Simulation summary

RuZnAgF6 (space group P-31c) | r²SCAN | mean Bader charge (Ag): 0.85 e | mean Bader charge (Zn): 1.51 e | mean Bader charge (Ru): 1.79 e | mean Bader charge (F): -0.69 e
Y3MnPt12 (space group P4/mmm) | r²SCAN | mean Bader charge (Y): 1.80 e | mean Bader charge (Mn): 1.12 e | mean Bader charge (Pt): -0.54 e
LiIrCdH6 (space group F-43m) | r²SCAN | mean Bader charge (Li): 0.91 e | mean Bader charge (Ir): -0.11 e | mean Bader charge (Cd): 1.02 e | mean Bader charge (H): -0.30 e
Pb3O2I2 (space group Pnma) | r2SCAN+rVV10 | mean Bader charge (Pb): 1.22 e | mean Bader charge (O): -1.24 e | mean Bader charge (I): -0.60 e
Cu2S (space group Imm2) | r²SCAN | mean Bader charge (Cu): 0.44 e | mean Bader charge (S): -0.88 e
Ir6RuCr (space group P4/mmm) | r²SCAN | mean Bader charge (Cr): 1.14 e | mean Bader charge (Ru): 0.40 e | mean Bader charge (Ir): -0.26 e
TiN3Cl3 (space group P-1) | r2SCAN+rVV10 | mean Bader charge (Ti): 2.11 e | mean Bader charge (N): -0.18 e | mean Bader charge (Cl): -0.53 e
CoFeScSi2 (space group I-4m2) | r²SCAN | mean Bader charge (Sc): 1.65 e | mean Bader charge (Fe): -0.64 e | mean Bader charge (Co): -0.79 e | mean Bader charge (Si): -0.11 e
FrMgAlF6 (space group Imma) | r²SCAN | mean Bader charge (Fr): 0.96 e | mean Bader charge (Mg): 1.80 e | mean Bader charge (Al): 2.64 e | mean Bader charge (F): -0.90 e
Ni5CeSi2 (space group Immm) | r²SCAN | mean Bader charge (Ce): 1.50 e | mean Bader charge (Ni): -0.39 e | mean Bader charge (Si): 0.23 e
RhWTa6 (space group I4/mmm) | r²SCAN | mean Bader charge (Ta): 0.35 e | mean Bader charge (W): -0.77 e | mean Bader charge (Rh): -1.34 e
CdRuTeO6 (space group P-31c) | r²SCAN | mean Bader charge (Cd): 1.45 e | mean Bader charge (Ru): 1.91 e | mean Bader charge (Te): 3.31 e | mean Bader charge (O): -1.11 e
RhGeTe (space group P2_1/c) | r²SCAN | mean Bader charge (Rh): -0.37 e | mean Bader charge (Ge): 0.42 e | mean Bader charge (Te): -0.04 e
Pd5Mg2Sb (space group Pbam) | r²SCAN | mean Bader charge (Mg): 1.61 e | mean Bader charge (Pd): -0.71 e | mean Bader charge (Sb): 0.31 e
In3TiZr2 (space group Cmmm) | r²SCAN | mean Bader charge (Zr): 0.88 e | mean Bader charge (Ti): 0.83 e | mean Bader charge (In): -0.86 e
AuAg3Hf4 (space group P4mm) | r²SCAN | mean Bader charge (Hf): 0.84 e | mean Bader charge (Ag): -0.70 e | mean Bader charge (Au): -1.25 e
C11H13N3O3 (space group P21) | r2SCAN+rVV10 | mean Bader charge (C): 0.24 e | mean Bader charge (H): 0.30 e | mean Bader charge (O): -1.11 e | mean Bader charge (N): -1.07 e
NaSeBr4 (space group P-1) | r2SCAN+rVV10 | mean Bader charge (Na): 0.87 e | mean Bader charge (Se): 0.67 e | mean Bader charge (Br): -0.39 e
Zr2N (space group P-3m1) | r²SCAN | mean Bader charge (Zr): 1.07 e | mean Bader charge (N): -1.95 e
RbAl(SeO3)(SeO4) (space group R-3m) | r²SCAN | mean Bader charge (Rb): 0.91 e | mean Bader charge (Al): 2.61 e | mean Bader charge (Se): 2.58 e | mean Bader charge (O): -1.24 e
Nb4C3N (space group P2/c) | r²SCAN | mean Bader charge (Nb): 1.84 e | mean Bader charge (C): -1.88 e | mean Bader charge (N): -1.74 e
TiTaP3O12 (space group R3c) | r²SCAN | mean Bader charge (Ti): 2.50 e | mean Bader charge (Ta): 3.18 e | mean Bader charge (P): 3.93 e | mean Bader charge (O): -1.46 e
Cr4(P4O13)(PO4)(P2O7) (space group P-1) | r2SCAN+U | mean Bader charge (Cr): 2.06 e | mean Bader charge (P): 3.90 e | mean Bader charge (O): -1.48 e
KAs4O6Br (space group P6/mmm) | r2SCAN+rVV10 | mean Bader charge (K): 0.91 e | mean Bader charge (As): 1.75 e | mean Bader charge (O): -1.20 e | mean Bader charge (Br): -0.70 e
Cu10HfLa (space group Pmmm) | r²SCAN | mean Bader charge (La): 1.46 e | mean Bader charge (Hf): 1.71 e | mean Bader charge (Cu): -0.32 e
Np3TlK4Se8 (space group R-3m) | r2SCAN+rVV10 | mean Bader charge (K): 0.80 e | mean Bader charge (Tl): 0.59 e | mean Bader charge (Np): 1.85 e | mean Bader charge (Se): -1.17 e
BSCCO-2223 (Cu3Bi2Ca2Sr2O10) | r2SCAN+U | mean Bader charge (Sr): 1.61 e | mean Bader charge (Ca): 1.57 e | mean Bader charge (Bi): 1.64 e | mean Bader charge (Cu): 1.06 e | mean Bader charge (O): -1.28 e
CdHg2Cs3F9 (space group P-3m1) | r²SCAN | mean Bader charge (Cs): 0.92 e | mean Bader charge (Hg): 1.31 e | mean Bader charge (Cd): 1.50 e | mean Bader charge (F): -0.77 e
alpha-CrCdO4 | r²SCAN | mean Bader charge (Cd): 1.46 e | mean Bader charge (Cr): 2.20 e | mean Bader charge (O): -0.92 e
NiV2Se4 (space group P-3m1) | r2SCAN+rVV10 | mean Bader charge (Ni): 0.60 e | mean Bader charge (V): 1.39 e | mean Bader charge (Se): -0.84 e
HgCuRb2Br6 (space group P2_1/c) | r2SCAN+U+rVV10 | mean Bader charge (Rb): 0.87 e | mean Bader charge (Cu): 0.79 e | mean Bader charge (Hg): 0.71 e | mean Bader charge (Br): -0.54 e
ZnCoFe2C (space group C2/m) | r²SCAN | mean Bader charge (Fe): 0.54 e | mean Bader charge (Co): 0.29 e | mean Bader charge (Zn): 0.03 e | mean Bader charge (C): -1.39 e